Computed values

| Formula | Space group | Case | Functional | Remark | Result |
|---|---|---|---|---|---|
| HCOOH on the (0001) surface of cobalt | - | - | rev-vdW-DF2 | this method missed its lab check | adsorption energy (negative if bound) -0.65 eV; formation energy (against H2O(g), CH4(g) and H2(g)) 1.32 eV |
| OH-terminated m-HfO₂(1̄11) (terminal OH: 2.3 nm⁻², bridging OH: 2.3 nm⁻²) | - | surface O atom (bonded to Hf, and to Mo of the adsorbate; 0.7 Å above the adsorbate-free surface's top heavy atom) beside the adsorbed product of the step O-MoF5* + H2O → O-MoF4(OH)* + HF (earlier: MoF6 binds at O-H and loses F as HF), coverage 0.76 per nm² | r2SCAN+rVV10 | the product may have lower forms | bond length O-Hf 2.29 Å; bond length O-Mo (to the adsorbate) 1.72 Å |
| amorphous In-Ga oxide (In:Ga = 1:1) | - | O atom (bonded to 3 Ga; 2.73 Å from the defect) at interstitial H (charge -1; as H on metal; nearest metals Ga at 1.7 Å, In at 2.0 Å, Ga at 2.7 Å, In at 3.3 Å and In at 3.3 Å) | r²SCAN | such values missed their lab check; a learned potential made the glass; usually not the lowest form at this charge | quadrupole coupling C_Q of ¹⁷O 5.64 MHz; field-gradient asymmetry η 0.22 |
| amorphous InGaZnO4 of low density (5.24 g/cm³) | - | In atom (with a share of the trapped electrons; neighbours O at 2.14, 2.22 and 2.27 Å; nearest metal Zn at 2.80 Å; 3.99 Å from the defect) at interstitial H (charge -1; as a hydroxyl; nearest metals Ga at 2.3 Å, Zn at 2.6 Å, Ga at 2.7 Å, Ga at 3.0 Å and In at 3.6 Å) | r²SCAN | a learned potential made the glass; metals trap two of the electrons, and in HSE06 such forms are almost never as stable as charge +1 | gain of s electrons in the atom's sphere (relative to the same atom without the defect) 0.15 |
| gas-phase ion-pair formation e⁻ + TaCl4(NHMe) → TaCl4⁻ + NHMe⁺ (rearranged) + e⁻ | - | - | PBE0-D3(BJ)//ωB97X-D3(BJ) | not checked against measurements; a ground state's spin is unsure | thermochemical threshold energy at 0 K 7.67 eV |
| gaseous GaCl2(StBu) | - | name: (tert-butanethiolato)dichlorogallium | ωB97X-D3(BJ) | - | Ga-Cl distance (center to ligand) 2.125 Å; Ga-S distance 2.154 Å; Cl-Ga-Cl angle 115 degrees; smallest Cl-Ga-S angle 117 degrees; largest Cl-Ga-S angle 128 degrees |
| reaction Co(acac)3(g) + 2 SiH3N(CH3)2(g) → CoSi2(s) + 2 HN(CH3)2(g) + 2 CH3CCH(g) + 3 CH2CO(g) + 3 CO(g) + 11/2 H2(g) | - | acac: acetylacetonate | ωB97M(2) with measured sublimation enthalpies and rev-vdW-DF2's formation energy of the solid | the same calculation in ωB97M-V missed its lab check | reaction enthalpy at 298 K 10.58 eV |
| RuO₃* → RuO₂* + O* on Ru(0001) precovered with 5.9 I/nm² | - | 1.02 nm² cell | RPBE//rev-vdW-DF2 | the saddle has no imaginary mode on a rigid slab; any barrier to entering the layer is left out | energy of the transition state relative to the gas-phase reactant -1.00 eV |
| gas-phase reaction TiH(OMe)3 → Ti(OMe)3 + H | - | - | a collision-limit estimate on PBE0-D3(BJ) | not checked against measurements | log10 of an upper bound on the high-pressure rate constant in s⁻¹ (200 °C) -7.9; log10 of an upper bound on the high-pressure rate constant in s⁻¹ (300 °C) -3.3; log10 of an upper bound on the high-pressure rate constant in s⁻¹ (400 °C) -0.1 |
| the reaction vtms* → Si(CH3)3* + CH2CH* on Cu(111) | - | vtms: vinyltrimethylsilane, SiC5H12 | RPBE//rev-vdW-DF2 | the reactant is unbound in this method, so this means little | activation barrier from the adsorbed reactant 1.17 eV |
| isolated Al⁰–Te⁰ atom pair | - | lowest electronic state found, head-on collision, by centre-of-mass energy | scalar-relativistic r2SCAN | not checked against measurements | distance of closest approach (at 1 eV) 1.828 Å; distance of closest approach (at 3 eV) 1.749 Å; distance of closest approach (at 10 eV) 1.580 Å; distance of closest approach (at 30 eV) 1.337 Å; distance of closest approach (at 100 eV) 1.031 Å; distance of closest approach (at 300 eV) 0.790 Å |
| β-Si₃N₄ | - | P_N defect, 6h N site, charge +1, 1 unpaired electron | r2SCAN + T-matrix | not checked against measurements; the defect's scattering is probably a little low; a weak resonance can come from the cell's size; leaves out scattering by the defect's spin or reorientation; this method makes the pure crystal's conductivity far too high | resonant phonon-scattering frequency 2.8 THz |
| non-crystalline Ga₂O₃ | - | O atom (bonded to 3 Ga; 3.69 Å from the defect) (the higher in coupling of 2 such) at interstitial H (charge -1; as H on metal; nearest metals Ga at 1.5 Å, Ga at 2.9 Å, Ga at 2.9 Å, Ga at 3.0 Å and Ga at 3.3 Å) | r²SCAN | such values missed their lab check; a learned potential made the glass; usually not the lowest form at this charge | quadrupole coupling C_Q of ¹⁷O 6.05 MHz; field-gradient asymmetry η 0.21 |
| wet-etch step in which aqueous HF₂⁻ cleaves the Si-Si bond of SiH₂-SiH₂ in the SiH₂(SiH₂)₃ ring representing amorphous silicon | - | 3 further explicit waters, etchant at 1 mol/L, associative path | ωB97M-V/SMD//B3LYP-D4 | this method missed its lab check | gas-phase electronic part of the Gibbs energy barrier at 25 °C -75.0 kJ/mol; continuum solvation part of the Gibbs energy barrier at 25 °C 73.5 kJ/mol; zero-point part of the Gibbs energy barrier at 25 °C 7.7 kJ/mol; thermal enthalpy part of the Gibbs energy barrier at 25 °C 2.4 kJ/mol; entropic (-TΔS) part of the Gibbs energy barrier at 25 °C 46.8 kJ/mol |
| gaseous Sb(OH)2 | - | name: dihydroxoantimony | ωB97M-V without VV10//ωB97X-D3(BJ) | - | dipole moment 0.21 D |
| Pt(111) with 0.9 O per nm² on its terrace | - | etch step *Pt + *O → PtO(g) (the Pt is an adatom, and takes O from the terrace), 1.07 nm² cell | rev-vdW-DF2//r2SCAN+rVV10 | not checked against measurements; its electronic state is in doubt; the product is barely a minimum | reverse barrier (from the adsorbed products) 0.05 eV |
| amorphous SiO₂ with a surface OH density of 4.1 nm⁻² | - | surface O atom (bonded to Si, and to Zr of the adsorbate; accepting an H bond from O; 0.6 Å below the adsorbate-free surface's top heavy atom; one of 2 alike) beside the adsorbed product of the step O-H* + O-Zr(C5H5)(NMe2)2* → (O)2Zr(C5H5)(NMe2)* + HNMe2 (earlier: ZrCp(NMe2)3 binds at O-H and loses NMe2 as HNMe2), coverage 0.69 per nm² | r2SCAN ΔSCF on r2SCAN+rVV10 geometries | its lab check passed, but had no case like this; one small patch, and a learned potential made the glass; the surface is metastable, as it has a lower form; the product may have lower forms | core-level O 1s binding energy (from the vacuum level of the adsorbate-free surface, calibrated to one measured line) 536.99 eV; core-level O 1s binding-energy shift (relative to the substrate's own line) -1.22 eV; initial-state part of the O 1s shift (relative to the substrate's own line) -0.55 eV; final-state (screening) part of the O 1s shift (relative to the substrate's own line) -0.67 eV |
| Bi₂Ge₃Te₆ | R3m, #160 | r2SCAN structure | PBEsol | without dispersion, so weakly bound layers or chains may lie too far apart; it has a gap, or nearly one, in some functional, so may be no metal | product ρλ of resistivity and mean free path (constant mean free path, along a) 117 ×10⁻¹⁶ Ω m²; product ρλ of resistivity and mean free path (constant mean free path, along c) 187 ×10⁻¹⁶ Ω m²; product ρλ of resistivity and mean free path (constant mean free path, from the conductivity's mean over directions) 134 ×10⁻¹⁶ Ω m² |
| diamond-cubic Ge | Fd-3m | C on Ge's site next to interstitial H, net spin 1 μB at charge 0 and 0 μB at charge -1, in a metastable form at charge -1 | r²SCAN | such barriers missed their lab check, and real ones can be far lower | classical capture barrier from the configuration-coordinate curves (electron capture at charge 0) 0.02 eV; Marcus capture barrier (electron capture at charge 0) 0.02 eV; Marcus capture barrier (hole capture at charge -1) 0.07 eV |
| perovskite SrTiO3 with 3 Ba for Sr in 4 formula units | - | lowest arrangement found, (001) film clamped to the lattice of SrRuO3, space group P4mm, pseudocubic axes a ≤ b | r2SCAN+rVV10 | not checked against measurements; for one orientation of the dopants; the cell is polar, so this may be a frozen ferroelectric's response; omits the quantum motion that keeps real SrTiO3 non-polar; includes local shifts around the defects | ionic polarization from formal charges 23.6 μC/cm² |
| Os | P6₃/mmc, #194 | freestanding 4.1-nm-thick (0001)-oriented thin film, 19 atomic layers, 300 K, current along [1-100] | PBEsol + non-self-consistent spin-orbit coupling on rescaled r2SCAN geometries | not checked against measurements; a lower magnetic state may have been missed | ballistic conductance per width 60.7 G₀/nm; ballistic conductance per cross-sectional area 1.15 ×10¹⁵ S/m²; ratio to the bulk's ballistic conductance per area 1.05; ratio to the bulk's conductivity (at the same constant relaxation time) 0.975 |
| amorphous PdSi | - | melt-quenched | PBEsol | a learned potential made the glass | shortest distance from Pd to the nearest Pd 2.66 Å; shortest distance from Pd to the nearest Si 2.32 Å; shortest distance from Si to the nearest Si 2.30 Å |
| WF₆ on hydroxylated wz-ZnO(0001) with 5.6 nm⁻² bridging OH | - | coverage 0.92 per nm², intact | r2SCAN+rVV10 | not checked against measurements; the slab has an unscreened polarization field; a bond of the surface opens | adsorption energy (negative if bound) -3.14 eV |
| gas-phase reaction WF4(OH)2 → WF4(OH) + OH | - | - | ωB97M(2)//PBE0-D3(BJ) | not checked against measurements | bond dissociation enthalpy at 298 K 373.9 kJ/mol |